Computed values

Crystal; Space group; Case; Method; Energy of substitution [eV]
A15 Cr3Ir; -; W replacing Ir, 1 in 8; HSE06; 0.56
Zr4NbNi5Sn5; R3m; Ge replacing Sn (site 5 of 5), 1 in 15; r2SCAN; -0.15